Computed values

| crystal | space group | functional | orbital magnetic moment of copper with spins along the b axis [μB] | orbital magnetic moment of rhodium with spins along the b axis [μB] | Cu orbital moment for magnetization along [−0.28 0 1] [μB] | Rh orbital moment for magnetization along [−0.28 0 1] [μB] |
|---|---|---|---|---|---|---|
| Ba2Cu2RhO6 | C2/m | r²SCAN + SOC | 0.024 | 0.051 | 0.050 | 0.002 |